Simulation summary

- Li2HOI (Pnma, #62): SevenNet-l3i5 (machine-learned potential) lowest optical-branch frequency at the BZ center (negative for an imaginary mode) 33.02 cm-1
- TaNb2VO10 (Pm, #6): DFT-r2SCAN formation energy from the elements -2.8 eV per atom